Calculated properties

HSE06 on r2SCAN geometries run on amorphous InGaZnO₄ (a-InGaZnO₄), In atom (bonded to 4 O and 1 H; to 5 O without the defect; 1.89 Å from the defect) at an O vacancy holding one H (charge +1; as H on metal; the missing O was bonded to 2 In, 1 Ga and 1 Zn; nearest metals In at 2.0 Å, Zn at 2.1 Å, Ga at 2.2 Å, In at 2.8 Å and Zn at 3.2 Å) (remark: such values missed their lab check, which had only other elements; a learned potential made the glass) finished: quadrupole coupling C_Q of ¹¹⁵In = -126 MHz